Simulation summary

## the reaction Ir(acac)(CO)2(g) + 5/2 H2(g) → Ir(s) + 4 CO(g) + 3 CH4(g), acac: acetylacetonate
ωB97M-V with measured sublimation enthalpies results
remark: this method missed its lab check
reaction enthalpy at 298 K: -0.17 eV

## reaction MoH2(EtCp)2(g) + 14 H2O2(g) → Mo(s) + 14 CO2(g) + 24 H2(g)
ωB97M-V with measured sublimation enthalpies results
remark: this method missed its lab check
reaction enthalpy at 298 K: -38.04 eV

## the reaction RuO4(g) + 8/3 NH3(g) → Ru(s) + 4/3 N2(g) + 4 H2O(g)
ωB97M(2) with measured sublimation enthalpies results
remark: the same calculation in ωB97M-V missed its lab check
reaction enthalpy at 298 K: -5.94 eV

## reaction RhCl(PF3)2(g) + 1/3 Al(CH3)3(g) → Rh(s) + 1/3 AlCl3(g) + 2 PF3(g) + 1/2 C2H6(g)
ωB97M(2) with measured sublimation enthalpies results
remark: the same calculation in ωB97M-V missed its lab check
reaction enthalpy at 298 K: -1.49 eV